Computed values

At the HSE level, Sn2CuV (P4/mmm, #123) (remark: not the ground state; doubtful) shows an average DOS within approximately ±0.2 eV of the Fermi level of 0.471 states/eV per atom and a ⟨vF⟩ of 8.189 10⁵ m/s.
At the r2SCAN-L level, ZnCaSr4 (P4/mmm, #123) shows an average DOS within approximately ±0.2 eV of the Fermi level of 1.221 states/eV per atom.
According to HISS, 1T-titanium ditelluride (P-3m1, #164) has an average DOS within approximately ±0.2 eV of the Fermi level of 0.240 states/eV per atom and a ⟨vF⟩ of 4.576 10⁵ m/s.
At the GGA-PBEsol level, Ta4VPd (Amm2) (+3% uniaxial strain along [100]) shows an average DOS within approximately ±0.2 eV of the Fermi level of 0.960 states/eV per atom, a strain energy of 6.521 meV/atom and a uniaxial stress σ (positive in tension) of 4.215 GPa.
At the r²SCAN level, AuCaBa2 (Pmmn, #59) ((100) plane strained biaxially by -2.4%, remaining dimensions unchanged) shows an average DOS within approximately ±0.2 eV of the Fermi level of 1.099 states/eV per atom, a strain energy of 6.023 meV/atom and an average in-plane stress (tensile positive) of -0.881 GPa.
According to TM, TiPt2Al (Fm-3m) has an average DOS within approximately ±0.2 eV of the Fermi level of 0.812 states/eV per atom and a ⟨vF⟩ of 3.880 10⁵ m/s.
At the LDA level, CrRh5 (P4/mmm) (+1.2% uniaxial strain along [100]) shows an average DOS within approximately ±0.2 eV of the Fermi level of 1.179 states/eV per atom.
According to r²SCAN, WVGe4 (C2/m, #12) (-1.6% (100) biaxial strain) has an average DOS within approximately ±0.2 eV of the Fermi level of 0.348 states/eV per atom, a strain energy of 9.543 meV/atom and an average in-plane stress (tensile positive) of -6.352 GPa.
At the LDA level, Ni3Cr (Pmmm, #47) shows an average DOS within approximately ±0.2 eV of the Fermi level of 1.258 states/eV per atom, a ⟨vF⟩ of 2.543 10⁵ m/s and a highest spin moment of any atom of 0.002 μ_B.
At the GGA-PBEsol level, ZnTi2N (R-3m, #166) ([1-100] axis strained uniaxially by +2.4%) shows an average DOS within approximately ±0.2 eV of the Fermi level of 0.671 states/eV per atom, a ⟨vF⟩ of 2.758 10⁵ m/s, a strain energy of 4.732 meV/atom and a uniaxial stress σ (positive in tension) of 5.021 GPa.
According to WC, Ni2PdLu3 (P4/mmm, #123) (-2% (100) biaxial strain) has an average DOS within approximately ±0.2 eV of the Fermi level of 0.602 states/eV per atom.
At the vdW-DF-cx level, NiMnS2 (P-4m2, #115) shows an average DOS within approximately ±0.2 eV of the Fermi level of 0.592 states/eV per atom and a ⟨vF⟩ of 2.880 10⁵ m/s.
At the r²SCAN level, Sn2CoFe4 (R-3m, #166) (under 6 GPa) shows an average DOS within approximately ±0.2 eV of the Fermi level of 0.447 states/eV per atom, a spin polarization near EF of -32.99 % and a highest spin moment of any atom of 2.797 μ_B.
According to LDA, PbAu3Ag (C2/c, #15) (remark: doubtful) has an average DOS within approximately ±0.2 eV of the Fermi level of 0.315 states/eV per atom.
At the vdW-DF-C09 level, SnV2 (I4/mmm, #139) shows an average DOS within approximately ±0.2 eV of the Fermi level of 0.659 states/eV per atom and a ⟨vF⟩ of 3.358 10⁵ m/s.
At the GGA-PBEsol level, SnNiLa (P-62m, #189) shows an average DOS within approximately ±0.2 eV of the Fermi level of 0.349 states/eV per atom.
At the r2SCAN+rVV10 level, InYb3C (Pm-3m, #221) shows an average DOS within approximately ±0.2 eV of the Fermi level of 1.387 states/eV per atom.
According to SCAN, Ni7W (P-6m2, #187) ([1-100] axis strained uniaxially by +3%) has an average DOS within approximately ±0.2 eV of the Fermi level of 0.964 states/eV per atom.
According to rev-vdW-DF2, RuCl2F6 (R-3) (remark: doubtful: the average over energy may be far from the value at the Fermi level itself, and can even change the other way) has an average DOS within approximately ±0.2 eV of the Fermi level of 0.755 states/eV per atom.
According to EV93, V3CP (Cmcm, #63) has an average DOS within approximately ±0.2 eV of the Fermi level of 0.738 states/eV per atom.
At the TASK level, VHf2Se6 (C2/m, #12) shows an average DOS within approximately ±0.2 eV of the Fermi level of 0.409 states/eV per atom, a spin polarization near EF of 74.23 % and a highest spin moment of any atom of 1.708 μ_B.
According to rSCAN, K3RbPbP2 (R3m) has an average DOS within approximately ±0.2 eV of the Fermi level of 1.029 states/eV per atom.
At the r²SCAN level, TiPo (P63/mmc, #194) shows an average DOS within approximately ±0.2 eV of the Fermi level of 0.781 states/eV per atom and a ⟨vF⟩ of 2.029 10⁵ m/s.
According to LDA, PtPd6Ag (P4/mmm) has an average DOS within approximately ±0.2 eV of the Fermi level of 1.811 states/eV per atom.
At the LDA level, ScHf3C2Te2 (P3m1) shows an average DOS within approximately ±0.2 eV of the Fermi level of 0.324 states/eV per atom.
At the EV93 level, Au2Cu2AgPd3 (R3m, #160) shows an average DOS within approximately ±0.2 eV of the Fermi level of 0.349 states/eV per atom.
According to r2SCAN+SOC, RuNb7 (Im-3m, #229) ([001] axis strained uniaxially by +3%) has an average DOS within approximately ±0.2 eV of the Fermi level of 1.052 states/eV per atom, a strain energy of 9.384 meV/atom and a uniaxial stress σ (positive in tension) of 6.065 GPa.
At the HISS level, Mn3FeB3C (Pm) shows an average DOS within approximately ±0.2 eV of the Fermi level of 0.183 states/eV per atom, a spin polarization near EF of -7.92 % and a highest spin moment of any atom of 3.137 μ_B.
According to LDA, GaPd3Ca2 (R-3m, #166) has an average DOS within approximately ±0.2 eV of the Fermi level of 0.388 states/eV per atom.
At the MGGAC level, Ga2Co2Lu (I4/mmm, #139) shows an average DOS within approximately ±0.2 eV of the Fermi level of 0.483 states/eV per atom.
At the r²SCAN level, BaYCu2Ga2 (P-3m1) shows an average DOS within approximately ±0.2 eV of the Fermi level of 0.629 states/eV per atom.
At the LDA level, VSeTe (P3m1, #156) shows an average DOS within approximately ±0.2 eV of the Fermi level of 0.860 states/eV per atom, a ⟨vF⟩ of 2.812 10⁵ m/s, a spin polarization near EF of 0.44 % and a highest spin moment of any atom of 0.167 μ_B.